Computed values

rev-vdW-DF2 predicts that the reaction NiCp(NO)* → Ni(NO)* + (Cp)* on Al/Ni-terminated NiAl(110) precovered with 10.7 H per nm² (supercell area of 0.94 nm²) (remark: this method missed its lab check on clean surfaces' barriers; the layer rearranges into a higher form than its reference, and a lower one may exist; the barrier may be too high, as the path starts above the reactants' lowest state; the saddle has no imaginary mode on a rigid slab) has an activation barrier from the adsorbed reactant of 3.33 eV.
DD-PBE0 on HSE06 geometries predicts that Lu on Hf's site next to Ta on Hf's site in monoclinic HfO2 in P21/c (charge -1, spin 1/2, about C1 symmetry, nucleus: Ta with 7 O at 2.00 to 2.24 Å, part of the defect and with the most spin) (remark: transition-metal guests' couplings missed their lab check; the orbital term is left out, and may be large; the isotropic part lacks core polarization) has an axial ¹⁸¹Ta hyperfine coupling b (A∥ = a + 2b) of -70.4 MHz.
r2SCAN+rVV10 gives an isolated slab with 12 metal-atom layers built from bulk ferroelectric Pca21 Hf0.5Zr0.5O2 in the (011) orientation (adsorbed OH⁻/H⁺ pairs at 1 per 37 Å² (anion on the positive face, cation on the negative), alternately stacked Hf and Zr planes, polar direction parallel to c) (remark: not checked against measurements; the bare film is only metastable; sensitive to the arrangement of H) a change in ionisation energy from the bare film (from the bulk band edge, mean of both faces) of 0.27 eV.
LAK on r2SCAN geometries predicts that a Ga atom (bonded to 4 O at 1.81 to 1.88 Å) (the 2nd highest in coupling of 3 such) in amorphous InGaZnO4 quenched at 3 K/ps (defect-free, melt-quenched sample 6) (remark: such values missed their lab check; a learned potential made the glass) has a quadrupole coupling C_Q of ⁷¹Ga of -11.7 MHz.
r2SCAN ΔSCF on HSE06 geometries gives a Zr atom (bonded to 6 O at 2.05 to 2.60 Å; 2.1 Å from the defect's centre; 1.6 Å into the amorphous ZrO2 from the interface) at an O vacancy (charge 0; 1.8 Å into the amorphous ZrO2 from the interface) in a stack of amorphous ZrO2/amorphous Al2O3 heterostructure (remark: atoms' shifts narrowly missed their lab check; one small model of the interface) a core-level Zr 3d binding-energy shift (relative to the same atom without the defect) of -1.34 eV.
HSE06 gives Mg on Al's site next to S on N's site in wurtzite AlN in P63mc (charge +1, spin 1/2, about Cs symmetry, nucleus: Mg with 4 N at 1.97 to 2.41 Å and 1 S at 2.35 Å, part of the defect, 2.12 Å from the atom with the most spin) (remark: the isotropic part lacks core polarization) an isotropic ²⁵Mg hyperfine coupling a of 2.25 MHz and an axial ²⁵Mg hyperfine coupling b (A∥ = a + 2b) of -2.06 MHz.
transition-state theory with Eckart tunneling on ωB97M-V//ωB97X-D3(BJ) predicts that the bimolecular gas-phase exchange TiF4 + SiCl(CH3)3 → TiClF3 + SiF(CH3)3 (remark: not checked against measurements) has a log10 of the rate constant in cm³ molecule⁻¹ s⁻¹ (100 °C, high-pressure limit) of -24.6, a log10 of the rate constant in cm³ molecule⁻¹ s⁻¹ (200 °C, high-pressure limit) of -22.6, a log10 of the rate constant in cm³ molecule⁻¹ s⁻¹ (300 °C, high-pressure limit) of -21.2 and a log10 of the rate constant in cm³ molecule⁻¹ s⁻¹ (400 °C, high-pressure limit) of -20.2.
r²SCAN predicts that P42/nmc tetragonal HfO2, Be on 3.12% of cation sites, compensating O vacancies on 1.56% of O sites (in-plane lattice fixed to the polar phase's (111) plane at -2% biaxial strain, most stable orientation of this phase, one Hf31BeO63 special quasirandom structure) (remark: not checked against measurements; the tetragonal cell is distorted, and is tetragonal only on average) has a mean optical permittivity of 4.65.
r2SCAN on HSE06 geometries predicts that the Os_{Ga} defect in gallium nitride (charge 0, spin 1/2, about Cs symmetry, nucleus: N with 3 Ga at 1.93 to 1.96 Å and 1 Os at 1.98 Å, 1.98 Å from the atom with the most spin) (remark: in a test radical the isotropic part was over 25% off the all-electron value) has an isotropic ¹⁴N hyperfine coupling a of 3.28 MHz and an axial ¹⁴N hyperfine coupling b (A∥ = a + 2b) of 3.94 MHz.
PBE0-D3(BJ) on r2SCAN+rVV10 geometries predicts that the reaction P-O + H2S → P-SH + H-O of one molecule with one P-O bond in PSG with a 1:8 P:Si atomic ratio (modeled as Si32P4O74) (for one 1.58 Å P–O bond chosen for a low-energy transition state, attacked P bonded to 4 O, leaving O bonded to 1 P and 1 Si with a bond angle of 143°) (remark: the glass is a bond-switching model; the highest of 2 saddles; a higher saddle may lie on the way) has a computed gap of the cell at Γ (at the transition state) of 6.68 eV.
RPBE + harmonic transition-state theory on rescaled rev-vdW-DF2 geometries and vibrations gives inward diffusion of B at the Al-terminated γ-TiAl(110) surface (indices of the four-atom cell, 1.5 B atoms/nm², from its most stable site on the surface to that up to 2.15 Å deep) (remark: not checked against measurements) a log10 of the rate constant in s⁻¹ (200 °C) of 1.5, a log10 of the rate constant in s⁻¹ (300 °C) of 3.5 and a log10 of the rate constant in s⁻¹ (400 °C) of 4.9.
r2SCAN+rVV10 predicts that aniline adsorbed on GaAs(110), with one OH on each top Ga and one H on each top As (coverage 0.74 per nm², intact) (remark: the clean slab may have lower forms; a bond of the surface opens) has a deformation energy of the surface of 0.17 eV, a deformation energy of the adsorbate of 0.02 eV, an interaction energy of the deformed adsorbate and surface of -0.99 eV and a nonlocal dispersion term of the adsorption energy of -0.29 eV.